First-principles data

Ba2TlIn in Amm2
functional: r²SCAN
ε2^inter(0.5 eV): 29
ε2^inter(0.75 eV): 28
ε2^inter(1 eV): 44
ε2^inter(1.25 eV): 31
ε2^inter(1.5 eV): 21
ε2^inter(2 eV): 21

SrMgZn2Ga in I4mm
functional: r²SCAN
ε2^inter(0.5 eV): 38
ε2^inter(0.75 eV): 31
ε2^inter(1 eV): 32
ε2^inter(1.25 eV): 27
ε2^inter(1.5 eV): 21
ε2^inter(2 eV): 20

tetragonal TaPt4Zn3 intermetallic in P4/mmm
functional: r²SCAN
ε2^inter(0.5 eV): 53
ε2^inter(0.75 eV): 43
ε2^inter(1 eV): 31
ε2^inter(1.25 eV): 32
ε2^inter(1.5 eV): 31
ε2^inter(2 eV): 17

tetragonal Nb3Ru2Au intermetallic in P4/mmm
functional: r²SCAN
ε2^inter(0.5 eV): 46
ε2^inter(0.75 eV): 48
ε2^inter(1 eV): 52
ε2^inter(1.25 eV): 55
ε2^inter(1.5 eV): 35
ε2^inter(2 eV): 30

hexagonal dysprosium cobalt boride (DyCo3B2) in P6/mmm
functional: r²SCAN
ε2^inter(0.5 eV): 51
ε2^inter(0.75 eV): 38
ε2^inter(1 eV): 31
ε2^inter(1.25 eV): 31
ε2^inter(1.5 eV): 28
ε2^inter(2 eV): 21

cubic CaYMg2 intermetallic in Fm-3m
functional: r²SCAN
ε2^inter(3 eV): 6.5
ε2^inter(5 eV): 3.3

trigonal La2PtAl6 intermetallic in P-3m1
functional: r²SCAN
ε2^inter(3 eV): 16
ε2^inter(5 eV): 7.9

cubic Sr4Au intermetallic in Pm-3m
functional: r²SCAN
ε2^inter(0.5 eV): 51
ε2^inter(0.75 eV): 44
ε2^inter(1 eV): 27
ε2^inter(1.25 eV): 22
ε2^inter(1.5 eV): 12
ε2^inter(2 eV): 4.3

tetragonal LaRhSn5 intermetallic in P4/mmm
functional: r²SCAN
ε2^inter(0.5 eV): 54
ε2^inter(0.75 eV): 55
ε2^inter(1 eV): 53
ε2^inter(1.25 eV): 44
ε2^inter(1.5 eV): 38
ε2^inter(2 eV): 30

orthorhombic Cu3Ag intermetallic in Imma
functional: r²SCAN
ε2^inter(3 eV): 6.0
ε2^inter(5 eV): 5.1

PdIn6 in P4/mmm
functional: r²SCAN
ε2^inter(3 eV): 5.0
ε2^inter(5 eV): 2.5

tetragonal NbV2Mo3 intermetallic in P4/mmm
functional: r²SCAN
ε2^inter(3 eV): 22
ε2^inter(5 eV): 15

Ta5Nb6Sb in Immm
functional: r²SCAN
ε2^inter(3 eV): 16
ε2^inter(5 eV): 18

BaPdAl9 in P63/mmc
functional: r²SCAN
ε2^inter(3 eV): 18
ε2^inter(5 eV): 3.8

orthorhombic calcium rhodium boride (Ca2Rh5B4) in Fmmm
functional: r²SCAN
ε2^inter(0.5 eV): 28
ε2^inter(0.75 eV): 24
ε2^inter(1 eV): 18
ε2^inter(1.25 eV): 21
ε2^inter(1.5 eV): 25
ε2^inter(2 eV): 17

tetragonal CaHf2Pd3 intermetallic in P4/mmm
functional: r²SCAN
ε2^inter(3 eV): 6.2
ε2^inter(5 eV): 10